First-principles data

1. rhombohedral graphite (carbon), Li on a lattice site (LiC), substituted fraction x = 1/50: rVV10 (remark: doubtful: the moment doesn't fit the electron count, so bands are partly filled on this k-mesh) net spin magnetic moment per cell 2.55 μB, max. atomic spin moment m$_s$ 0.298 μB